Computed values

DFT (r2SCAN) run on MoZnO₄(011̄) surface in P1̄, O-terminated, with 2 O beneath finished: outer atoms move out from slab middle (O) = -0.04 Å
DFT (r2SCAN) run on Ni₄YB(101̄1) surface in P6/mmm, terminated by half a layer of Y, with Ni beneath finished: outer atoms move out from slab middle (Y) = -0.04 Å
DFT (r2SCAN) run on GaLaN(011̄2) surface in R3̄m, La-terminated, with Ga beneath finished: outer atoms move out from slab middle (La) = -0.14 Å
DFT (r2SCAN) run on Mn₂Ba₂As₂O(201̄) surface in C2/m, As-terminated, with Mn beneath finished: outer atoms move out from slab middle (As) = -0.14 Å
DFT (r2SCAN) run on K₂NaCoC₆N₆(010) surface in P2₁/c, N-terminated, with CN and C beneath finished: outer atoms move out from slab middle (N) = -0.12 Å
r2SCAN+rVV10 run on PdBiTe(110) surface in P2₁3, terminated by half a layer of Te, with BiPd₂Te beneath finished: outer atoms move out from slab middle (Te) = 0.04 Å
r2SCAN+rVV10 run on SnGeO3 in P21/c, (110) surface, ending in Sn over 2 O finished: outer atoms move out from slab middle (Sn) = -0.54 Å
r2SCAN+U run on Ta₃TiO₆(213̄4) surface in R3̄, terminated by TiO2 (out of Ta3TiO6), with TaO2 (out of Ta3TiO6), TiTa2O4 (out of Ta3TiO6), Ta3O4 (out of Ta3TiO6) and Ta3TiO6 beneath finished: outer atoms move out from slab middle (O) = 0.00 Å, outer atoms move out from slab middle (Ti) = -0.30 Å
DFT (r2SCAN) run on TiHfO₄(010) surface in P2/c, terminated by 2 O, with Hf beneath finished: outer atoms move out from slab middle (O) = -0.01 Å
DFT (r2SCAN) run on SrGeTeO₆(112̄2) surface in P312, O-terminated, with 2 O beneath finished: outer atoms move out from slab middle (O) = -0.20 Å
DFT (r2SCAN) run on Hf6C5N in C2/m, (131) surface, ending in Hf6C5N over Hf6C5N finished: outer atoms move out from slab middle (Hf) = -0.10 Å, outer atoms move out from slab middle (C) = -0.01 Å, outer atoms move out from slab middle (N) = -0.05 Å
DFT (r2SCAN) run on In₈RhU₂(113) surface in P4/mmm, terminated by 2 In, with UIn beneath finished: outer atoms move out from slab middle (In) = 0.12 Å
DFT (r2SCAN) run on BaGe(AsO4)2 in C2/m, (100) surface, ending in O over O and As finished: outer atoms move out from slab middle (O) = 0.26 Å
r2SCAN+rVV10 run on Cd₄MgTe₅(1110) surface in I4̄m2, Cd4MgTe5-terminated, with Cd4MgTe5 beneath finished: outer atoms move out from slab middle (Te) = 0.21 Å, outer atoms move out from slab middle (Cd) = -0.60 Å, outer atoms move out from slab middle (Mg) = -0.56 Å
r2SCAN+rVV10 run on Sn₃Te₂S(011) surface in Immm, terminated by half a layer of S, with Sn beneath finished: outer atoms move out from slab middle (S) = -0.46 Å
DFT (r2SCAN) run on NpAl2 in Fd-3m, (110) surface, ending in half a plane of Al over NpAl finished: outer atoms move out from slab middle (Al) = -0.17 Å
DFT (r2SCAN) run on CuEuOSe(102) surface in P4/nmm, CuO-terminated, with Se beneath finished: outer atoms move out from slab middle (Cu) = -0.60 Å, outer atoms move out from slab middle (O) = 0.03 Å
r2SCAN+U run on FeSbO2F2 in C2/c, (11-1) surface, ending in F over Sb finished: outer atoms move out from slab middle (F) = -0.06 Å
DFT (r2SCAN) run on Ta₃ZrC₄(100) surface in I4/mmm, Ta3ZrC4-terminated, with Ta3ZrC4 beneath finished: outer atoms move out from slab middle (C) = 0.02 Å, outer atoms move out from slab middle (Ta) = -0.17 Å, outer atoms move out from slab middle (Zr) = 0.04 Å
DFT (r2SCAN) run on FeSc₂Ge₂(201̄) surface in C2/m, Sc-terminated, with Ge beneath finished: outer atoms move out from slab middle (Sc) = -0.18 Å
DFT (r2SCAN) run on BaCa2Mg9 in R-3m, (01-12) surface, ending in 3 Mg over Ca finished: outer atoms move out from slab middle (Mg) = -0.12 Å
DFT (r2SCAN) run on Ni₂HoGe₂(101) surface in I4/mmm, terminated by half a layer of Ho, with Ni beneath finished: outer atoms move out from slab middle (Ho) = -0.40 Å
DFT (r2SCAN) run on Sc₅SiTe₄(001) surface in I4/m, Sc₅SiTe₄-terminated, with Sc₅SiTe₄ beneath finished: outer atoms move out from slab middle (Te) = 0.24 Å, outer atoms move out from slab middle (Si) = -0.08 Å
r2SCAN+rVV10 run on Ge2SeS in Pmc21, (110) surface, ending in SeS over Ge finished: outer atoms move out from slab middle (S) = -0.21 Å, outer atoms move out from slab middle (Se) = 0.18 Å